Calculated properties

In5GaSe5S (P3m1) by PBE+D3 (remark: doubtful: the gap is so narrow that the bands may be inverted) → hole mass (harmonic mean over directions) 0.103 m_e
Nb1 O10 Ta1 V2 (Pm, monoclinic) by GGA-PBEsol → hole mass (harmonic mean over directions) 2.151 m_e
C2 Si1 Ti1 (P63mc, hexagonal) by revTPSS → hole mass (harmonic mean over directions) 0.671 m_e
Ge3Si3N8 (C2), -2.4% biaxial strain in the (010) plane by GGA-PBE (remark: doubtful) → hole mass (harmonic mean over directions) 1.401 m_e